When cobalt monoboride [#141] is calculated with PBE, the elastic shear modulus is 137.2 GPa and the Young's modulus of elasticity is 357 GPa.
We ran PBE on LaIrGe [#129] and found that its V/N is 22.3 Å³/atom.
When LiMnNiGe [#216] is calculated with r2SCAN, the V/N is 12.6 Å³/atom.
We ran an optimally tuned hybrid (PBE-based, with a spin-orbit correction) on phoenicochroite (basic lead chromate) and found that its offset of the lowest direct gap above the band gap, calculated with the optimally tuned hybrid is 0.33 eV.
When Mn$_{2}$FeSn$_{3}$ [#65] is calculated with r2SCAN, the formation enthalpy is -0.02 eV per atom.
We ran r2SCAN on Ti$_{3}$HgN [#221] and found that its volumetric mass density is 8.26 g cm⁻³, its signed distance to the hull of all other phases (positive above) is -49 meV per atom, its cohesive energy (E$_{coh}$) is 4.83 eV per atom and its DOS(E$_{F}$) is 0.59 per eV per atom.
When InTaS3I [Pmmn] is calculated with r2SCAN+rVV10, the volumetric mass density is 5.21 g cm⁻³, the signed distance to the hull of all other phases (positive above) is 347 meV per atom, the cohesive energy (E$_{coh}$) is 4.22 eV per atom and the DOS(E$_{F}$) is 0.34 per eV per atom.
We ran r2SCAN+U on Cs$_{2}$V$_{2}$HF$_{5}$ [#63] and found that its net magnetization is 0.00 μB/atom.
When MgWTe$_{2}$Cl$_{2}$ [#156] is calculated with HSE06, the calculated direct band gap is 1.38 eV.
We ran r2SCAN on Ba$_{3}$SnO [#140] and found that its calculated band gap is 0.00 eV.
We ran r2SCAN0 on K2NiF4-type Rb$_{2}$MgF$_{4}$ and found that its formation enthalpy is -3.43 eV per atom.
When Ca2Pt3O8 [R-3m] is calculated with HSE06, the calculated direct band gap is 3.09 eV.
We ran HSE06 on Be$_{3}$H$_{4}$Cl$_{2}$ [#1] and found that its V/N is 13.0 Å³/atom.
We ran r2SCANh on La$_{2}$LuO$_{4}$Cl [#123] and found that its calculated band gap is 3.53 eV.
When Ir$_{2}$MnSn [#139] is calculated with r2SCAN, the formation enthalpy is -0.33 eV per atom.
We ran r2SCAN on double perovskite BaLaMn$_{2}$O$_{6}$ and found that its net magnetization is 0.70 μB/atom. Measurements on BaLaMn2O6 (P4/mmm) find a saturation moment per atom of 0.6 μB (A-site ordered perovskite, tetragonal, in 5 T field, magnetization).